Computed values

Calculations on Ba3Cu2O6 in I4/mmm, tetragonal with r²SCAN yield a crystal elongation from the Wulff construction of 1, a flatness of the Wulff construction of 1.565, an area fraction of the dominant facet family in the Wulff shape of 40 %, an average surface energy of the equilibrium crystal shape of 0.58 J m⁻², a ΔE_f (5 nm particle) of -1.810 eV per atom and a Wulff shape sphericity Ψ of 0.89.

Calculations on Ba4Mn3O10 in Cmce, orthorhombic with r²SCAN+U yield a crystal elongation from the Wulff construction of 1.03, a flatness of the Wulff construction of 1.211, an area fraction of the dominant facet family in the Wulff shape of 42 %, an average surface energy of the equilibrium crystal shape of 0.86 J m⁻², a ΔE_f (5 nm particle) of -2.505 eV per atom and a Wulff shape sphericity Ψ of 0.89.